DFT results

Nb1 Pt2(001) (space group #71), d_slab = 8.5 Å by GGA-PBE => computed band gap 0.0 eV
NbWSe4 (space group P-6m2), neutral Se vacancy (next to 3 Nb), 24-atom cell by GFN1-xTB (tight binding) => density of states within about 0.4 eV of the Fermi level 0.600 states/eV per atom
Mg3 Sb2 (space group #164) by r²SCAN => lattice constant a 4.567 Å, lattice constant c 7.244 Å [expt.: a = 4.573, c = 7.229 Å (D5_2)]
β-SbO2 (space group C2/c) by LDA (remark: doubtful: it includes the strain energy of another functional's geometry) => formation energy -1.8 eV per atom [expt.: Sb2O4 (orthorhombic, Pna21): formation enthalpy -214 kcal/mol, or -1.55 eV/atom (298 K)]
Ni3In2Bi2 (space group C2/m), (001) surface, 10.2 Å film by r²SCAN => density of states within about 0.2 eV of the Fermi level 0.457 states/eV per atom
C1 Hf2 N1(11-20) (space group #166), d_slab = 6.4 Å by r²SCAN (remark: doubtful: it includes the strain energy of another functional's geometry) => surface energy 3.5 J/m²
Hf1 Zr4 (space group #187) by PET-OMat-S (machine-learned potential) => formation energy 0.0 eV per atom
B4 Cr3(100) (space group #71), d_slab = 4.3 Å by GGA-PBEsol (remark: doubtful) => mean distance to the nearest neighbour 1.890 Å, distance between the film's outermost nuclei 3.110 Å, shortest distance between two atoms 1.696 Å
Ag1 La1 O1 S1(100) (space group #129), d_slab = 12.3 Å by r²SCAN => surface energy 1.0 J/m²
gray As (space group #166), neutral vacancy, 32-atom supercell, referenced to the pure elements by PET-OMat-S (machine-learned potential) => formation energy 1.3 eV
Mo1 Si8 W3 (space group #12), Sn replacing Si (site 1 of 3), sublattice concentration 1/24 by r²SCAN => density of states within about 0.4 eV of the Fermi level 0.105 states/eV per atom
Al2 Ni1 Rh1(110) (space group #123), d_slab = 10.4 Å by optB88-vdW => density of states within about 0.2 eV of the Fermi level 0.464 states/eV per atom